DFT results

We ran r2SCAN on TaGe₉ (space group Cmmm, orthorhombic) and found that its ρ_calc is 6.26 g/cm3, its energy relative to competing phases is 86 meV/atom, its cohesive energy (E_coh) is 4.27 eV/atom and its density of states at the Fermi energy is 0.12 per eV per atom.

We ran PBEsol+DMFT at 600 K with a fixed double counting, paramagnetic on MnTiN (space group P4/nmm) (double counting: fixed, bands: pbesol, kelvin: 600) and found that its paramagnetic DMFT band gap is 0.0 eV, its largest PM-state long-lived site magnetic moment along one axis calculated with DMFT is 2.14 Bohr magnetons and its largest DMFT instantaneous on-site magnetic moment (z component) is 2.86 Bohr magnetons.

We ran r2SCAN on Pt₃ZrSi (space group Cmcm, orthorhombic) and found that its ρ_calc is 14.68 g/cm3, its cohesive energy (E_coh) is 6.45 eV/atom and its density of states at the Fermi energy is 0.355 per eV per atom.

When the (110) surface of CsScS2 (space group C2/c) is calculated with r2SCAN, the surface energy per unit area is 0.11 J/m2.

We ran r2SCAN on Hf₂GeO₂ (space group R3̄m, rhombohedral) and found that its E_f is -2.38 eV/atom.

When LaMnRhO4 (space group Pnma) is calculated with r2SCAN+U, the ρ_calc is 7.03 g/cm3 and the energy relative to competing phases is 164 meV/atom.

When RuScNi₂Ba₄O₁₂ (space group R3m, rhombohedral) is calculated with r2SCAN+U, the B0 is 123 GPa.

When Ga₈Ni₃Co₄Li₃ (space group Cmmm, orthorhombic) is calculated with r2SCAN (remark: the magnetic order is undecided), the maximum local magnetic moment is 1.70 Bohr magnetons, the magnetic polarization J is 0.00 T, the magnitude of the spin polarisation P at the Fermi energy is 0.00 % and the energetic preference for ferromagnetism over the lowest-lying alternative ordering is -1 meV per magnetic atom.

We ran r2SCAN+rVV10 on Sn₂AlSe₅F (space group Pmm2, orthorhombic) and found that its ρ_calc is 4.99 g/cm3, its energy relative to competing phases is 50 meV/atom and its cohesive energy (E_coh) is 3.79 eV/atom.

We ran diffusion Monte Carlo on cohesion (with LDA's fixed nodes) on cristobalite-type BPO₄ (space group I4̄, tetragonal) and found that its E_coh (DMC) is 5.98 eV/atom.

We ran r2SCAN+rVV10 on IrO(NO3)2 (space group P21/m) and found that its V/N is 12.9 Å^3/atom.

When In₅Rh₂Co₈Ti₅ (space group I4/mmm, tetragonal) is calculated with r2SCAN, the V/N is 14.3 Å^3/atom.